{"formula": "Ta4Nb2C5", "sg": "C2/m", "xc": "PET-OMat-S (machine-learned potential)", "ΔE_f [eV atom⁻¹]": -0.7}
{"formula": "orthorhombic Sr₂PdNiAs₄", "sg": "Amm2", "xc": "SevenNet-l3i5 (machine-learned potential)", "remark": "without LO-TO splitting", "ω_max(Γ) [1/cm]": 216}
{"formula": "Sr2Pt6BSb", "sg": "R-3m", "case": "Al substituting for B, 1 in 4", "xc": "DFT (r2SCAN)", "electronic DOS in a window of about ±0.4 eV centered on the Fermi energy [states/eV per atom]": 0.410}
{"formula": "orthorhombic TiSi", "sg": "Cmmm", "case": "(100)-oriented surface, 12.6 Å film", "xc": "r2SCAN+rVV10", "work function [eV]": 3.9}
{"formula": "rhombohedral AgCl", "sg": "R3m", "case": "Cl-site S (S_Cl) (site 2 of 4), 1 in 16", "xc": "DFT (r2SCAN)", "substitutional energy [eV]": 1.6}
{"formula": "tetragonal SrNi₂Si₂N", "sg": "I4/mmm", "case": "neutral Ni-site vacancy (V_Ni), 30-atom cell, from the pure elements", "xc": "SevenNet-l3i5 (machine-learned potential)", "ΔE_f [eV]": 1.3}
{"formula": "U2Ir2Sn", "sg": "P4/mbm", "xc": "rVV10", "electronic DOS in a window of about ±0.4 eV centered on the Fermi energy [states/eV per atom]": 1.903, "spin polarisation in the vicinity of the Fermi level [%]": 49.23, "largest atomic spin magnetic moment [μB]": 0.979}
{"formula": "TaRh2Al", "case": "(110) film, about 10 Å thick, with In for the outermost Al", "xc": "N12", "remark": "doubtful", "electronic DOS in a window of about ±0.2 eV centered on the Fermi energy [states/eV per atom]": 0.713}